compound; space group; functional; remark; heat of formation [eV atom⁻¹]
LaRu2SiP; I4mm; revTPSS; -; -1.01
Sr2Pb2Ge2Sb3As; Cm; LAK; doubtful: it includes the strain energy of another functional's geometry; -0.35
Cs₂NiF₅; P4/mmm, no. 123; r²SCAN; -; -2.61
Pd4Pt4Ag; I4/mmm; SevenNet-l3i5 (machine-learned potential); -; -0.03
GaAl₄N₂P₃; I4̄m2, no. 119; PBEsol; -; -0.66
In₃Ga₃NAs₅; Pmm2, no. 25; HSE06; -; -0.23
Cd₂SnSiAs₄; I4̄, no. 82; PBEsol; doubtful: two programs disagree under PBEsol; -0.09
Ba₄As₂HBr; R3̄m, no. 166; rSCAN; -; -1.45
CaBi₂O₄; C2/m, no. 12; LDA; -; -1.82
K₂TiTaO₆; Fm3̄m, no. 225; HSE06; -; -2.44
Rh₂Co₄AlGa₅; I4/mmm, no. 139; HSE06; doubtful; -0.49
In₄NAs₂P; R3m, no. 160; r2SCAN+SOC; -; -0.14